[HSE06 (relaxed in HSE06)] F_i in low-density a-InGaZnO4 (ρ = 5.24 g/cm³), at a site where it rests at charge -1 as a fluoride ion, with F bonded to Zn at 2.05 Å, In at 2.19 Å, Fermi level at the conduction band minimum, against ½F2 (remark: a learned potential made the glass; not checked against measurements; one site in one model): defect formation energy, q = -1 = -3.21 eV
[transition-state theory on rev-vdW-DF2//r²SCAN+rVV10] chlorinated α-Al2O3(0001), with 5.1 terminal Cl and 5.1 bridging OH per nm², reaction O-H* + ZrCp(NMe2)3 → O-Zr(C5H5)(NMe2)2* + HNMe2 (first ligand exchange), 1.37 nm² cell (remark: r2SCAN+rVV10 missed its lab check on barriers; a higher saddle may lie on the way; a lower path may exist; the saddle covers only a later part of the step): log10 k_int (k_int in s⁻¹, from an intermediate) at 100 °C = -46.5, log10 k_int (k_int in s⁻¹, from an intermediate) at 200 °C = -33.9, log10 k_int (k_int in s⁻¹, from an intermediate) at 300 °C = -25.7, log10 k_int (k_int in s⁻¹, from an intermediate) at 400 °C = -20.0
[rev-vdW-DF2] reaction Ru(C2H5)Cp(CO)2* → Ru(cyclo[CCHCHCHCH])(C2H5)(CO)2* + H* on Ru(10-15) precovered with 8.9 O per nm², 1.69 nm² cell (remark: this method missed its lab check on clean surfaces' barriers; the layer rearranges into a higher form than its reference, and a lower one may exist; the layer has a lower arrangement that the search missed; the search may have missed a lower arrangement of the layer): forward activation barrier from the adsorbed reactant = 0.71 eV
[PBEsol ΔSCF on r²SCAN+rVV10 geometries] clean (001) face of HfO2 in the monoclinic phase, surface O atom (bonded to 2 Hf, and to Cl of the adsorbate; 0.1 Å above the adsorbate-free surface's top heavy atom) beside intact adsorbed Cl2, coverage 0.95 per nm² (remark: its lab check passed, but had no case like this; the surface is metastable, as it has a lower form; partly dissociated, with a bond stretched by over 18%; at best metastable, as a reacted form is lower; a bond of the surface opens): EB(O 1s) (adsorbate-free surface E_vac = 0, calibrated to one experimental line) = 536.90 eV, ΔBE(O 1s) vs. the substrate peak = 0.71 eV
[RPBE//r²SCAN+rVV10] α-cristobalite SiO2(101) with 4.9 single silanols per nm², reaction O-Zr(NMe2)3* + O3 → O-Zr(NMe2)2(NMeCH2-OOOH)* (oxidant's insertion; following O-H* + Zr(NMe2)4 → O-Zr(NMe2)3* + HNMe2; the grafted Zr is bonded to one O and one OH of the surface), 1.63 nm² cell (remark: not checked against measurements; a higher saddle may lie on the way; a lower path may exist; a spin crossing wasn't calculated; an electron probably moves on adsorption; its electronic state is in doubt; one determinant describes ozone poorly; other bonds change too; the starting surface has a lower form; the surface has already gained unpaired spins): Ea from the adsorbed state = 0.74 eV
[rev-vdW-DF2] tmm adsorbed on Al/Cu-terminated η2-CuAl(001) (axes b < c < a), tmm: trimethylenemethane (remark: this method missed its lab check): ΔEf [CH4(g)/H2(g) reference] = 2.29 eV
[harmonic transition-state theory on optB88-vdW//rev-vdW-DF2] reaction AlH3(N(CH3)3)* → AlH3* + N(CH3)3* on Al-terminated Al3Ti(110) precovered with 17.9 Ti per nm², 1.4 nm² cell (remark: the same calculation in rev-vdW-DF2 missed its lab check on clean surfaces' barriers; the surface itself rearranges; the program warned about an electronic state; may be too fast, as any rise to the separated fragments isn't counted; further bonds break past the saddle): log10 of the reactive sticking probability at 300 °C = 0.0
[HSE06 ΔSCF] film of HfO2 on SiO2-covered Si(001), Si atom (bonded to 1 H at 1.57 Å and 3 Si at 2.35 to 2.39 Å; bonded to the added H; 1.9 Å into the Si from the Si/SiO2 interface at the channel's upper face) at interstitial H (charge +1; 0.9 Å into the Si from the Si/SiO2 interface at the channel's upper face) in a stack (remark: atoms' shifts narrowly missed their lab check; one small model of the interface; the frozen core made Si's shifts 12% too large in test molecules): Si 2p BE shift (zero at the mean line inside defect-free Si) = 1.17 eV
[PBEsol ΔSCF on HSE06 geometries] Si4O5N2-on-silicon system with (001) substrate orientation, Si atom (bonded to 1 O at 1.59 Å and 3 Si at 2.35 to 2.36 Å; bonded to the added O; 0.9 Å into the Si from the interface) at a Si dangling bond (backed by three Si, a model of the Pb1 centre) with added O (charge -1; 0.2 Å into the Si from the interface) in a stack (remark: atoms' shifts narrowly missed their lab check; one small model of the interface; the frozen core made Si's shifts 12% too large in test molecules): Si 2p BE shift (zero at the mean line inside defect-free Si) = 0.00 eV, Si 2p ΔBE (initial-state part, ref. mean BE inside the Si without the defect) = -0.48 eV, screening contribution to the Si 2p binding-energy shift with respect to the average inside the silicon without the defect = 0.48 eV
[r²SCAN+rVV10] clean Cu(100), reaction NH3 → NH2* + H* (dissociative adsorption), 1.01 nm² cell: d(H–N) at the TS (bond cleaved) = 1.53 Å, lower bound on the imaginary frequency of the transition state = 1197 1/cm
[HSE06 on r²SCAN geometries] non-crystalline In-Zn oxide of metal composition In:Zn = 1:2, O atom (bonded to 2 In and 1 Zn; 3.11 Å from the defect) at an O vacancy holding one H (charge -1; as H on metal; the missing O was bonded to 4 Zn; nearest metals Zn at 1.7 Å, Zn at 1.7 Å, Zn at 1.9 Å, Zn at 2.3 Å and Zn at 3.2 Å) (remark: such values missed their lab check; a learned potential made the glass; it may ionize in a larger cell; metals trap two of the electrons, and in HSE06 such forms are almost never as stable as charge +1): ¹⁷O QCC (C_Q) = 5.48 MHz
[LAK with a full core hole on r²SCAN geometries] non-crystalline In-Ga oxide of metal composition In:Ga = 3:1, O atom (neighbours In at 2.03 Å (which has 6 O), In at 2.09 Å (5 O), In at 2.16 Å (6 O)), defect-free, quenched sample 7, 1 eV broadening, energy scale calibrated to ZnO's measured peak (remark: such values missed their lab check; a learned potential made the glass): onset energy of the oxygen K-edge NEXAFS spectrum at the 0.25 Mb level = 531.18 eV, normalized first moment of the O K-edge XAS spectrum over 528–548 eV = 538.02 eV, energy position of peak 1 of 3 in the O K-edge X-ray absorption near-edge structure = 533.1 eV, E_peak (O K-edge XAS, 2nd of 3 peaks) = 537.9 eV, hν at O K-edge XAS peak 3 of 3 = 542.6 eV
[HSE06] an O vacancy near the interface of amorphous La2O3 on amorphous SiO2, 2.2 Å into the amorphous La2O3 from interface 2, at a site bonded to 4 La (remark: one site in one model): total spin moment in charge state +1 = 1 μ_B, nearest La–La spacing across the vacancy for q = +1 = 4.04 Å, Hirshfeld spin population of the most spin-polarized atom, La, charge state +1 = 0.22 μ_B
[r²SCAN+rVV10] wurtzite-phase GaN(0001) capacitor with RuO2-terminated SrRuO3(001) top and bottom electrodes shorted together, 8 cation planes thick, cubic perovskite SrRuO3 strained to fit the film, single domain, planes counted from the interface that the polarization points away from (remark: not checked against measurements; an electrode reconstructed; an interface reacted): DOS(EF) of cation plane 1 = 0.047 per eV per cation, DOS(EF) of cation plane 2 = 0.0066 per eV per cation, DOS(EF) of cation plane 3 = 0.0012 per eV per cation, DOS(EF) of cation plane 4 = 0.00025 per eV per cation, DOS(EF) of cation plane 5 = 0.00017 per eV per cation, DOS(EF) of cation plane 6 = 0.00075 per eV per cation
[B2GP-PLYP-D3(BJ)//ωB97X-D3(BJ)] the gas-phase ion-pair formation e⁻ + MnCp(CO)(CNMe) → MnCp(CNMe)⁻ + CO⁺ + e⁻, CNMe: methyl isocyanide (remark: not checked against measurements; a ground state's spin is unsure; spin-contaminated; an electronic state is unsure): reaction threshold energy from thermochemistry at 0 K = 15.02 eV
[r²SCAN+rVV10] tetragonal P42/nmc Hf0.25Zr0.75O2 with Ba substituting 3.12% of the cation sites and charge-compensating vacancies on 1.56% of the O sites, stress-free, one quasi-random Zr24Hf7BaO63 cell: CN_eff(O) = 3.3, mean O bond length = 2.151 Å